Calculated properties

Compound, Space group, Theory, Result
ordered Sr0.5Ca0.5N, C2/m, HSE06, sizes of the largest moments within atomic spheres (N) 0.28 μB
Pd7P3, R-3, r²SCAN, plasma frequency 2.92 eV; rms Fermi velocity 3.70 ×10⁵ m/s; resistivity times mean free path 23.1 ×10⁻¹⁶ Ω m²; lowest plasma frequency 2.87 eV; highest plasma frequency 3.01 eV; resistivity times mean free path along best axis 21.8 ×10⁻¹⁶ Ω m²
BaPdO3, R-3m, r²SCAN, energy above hull 57 meV/atom; cohesive energy 4.54 eV/atom; density 6.71 g/cm³
TlLaCr2O8, P4/nnc, HSE06, calculated band gap 3.75 eV
Al2GeS4, Cccm, r²SCAN, hole mass (along c) 0.29 m_e; hole mass (along b) 1.4 m_e; hole mass (along a) 3.8 m_e
C6H12O2N2, P-1, r²SCAN+rVV10, mean Bader charge (C) 0.52 e; mean Bader charge (H) 0.18 e; mean Bader charge (O) -1.27 e; mean Bader charge (N) -1.36 e
K4Ce3PaS8, R-3m, r²SCAN+rVV10, net moment 0.31 μB/atom
Ag3Cd2Cl8, C2/m, r²SCAN+rVV10, energy above hull 47 meV/atom; cohesive energy 2.71 eV/atom; density 4.43 g/cm³